DFT-r2SCAN gives Pd2Ni3GeSi3(010) (#38) (21.5 Å thick) a work function of 4.82 eV. DFT-PBEsol gives Mg2TiAu3(101) (#123) (6.0 Å thick) a work function of 3.89 eV. DFT-HSE06 gives a film, in (001) orientation, of TaPd2 (≈12 Å thick, Pd → Ni substitution at the outermost Pd sites) a work function of 5.47 eV. TM gives SrPt2GaAl(100) (#119) (4.2 Å thick) a work function of 3.41 eV. BEEF-vdW gives the (110) surface of quaternary Heusler CrFeCoGe (F-43m) (4.0 Å film) (remark: doubtful) a work function of 4.64 eV. DFT-PBEsol gives the (100) surface of ScRu4Sn3 (I4/mmm) (11.2 Å film) a work function of 4.59 eV. r2SCAN+SOC predicts that Ta2Nb(100) (#139) (11.5 Å thick) has a work function of 3.67 eV. DFT-PBEsol predicts that a (10-10) film of Sc3NiAl3Si2 (about 11 Å thick (on the ordered crystal's own axes), with Mg for the outermost Sc) has a work function of 3.93 eV.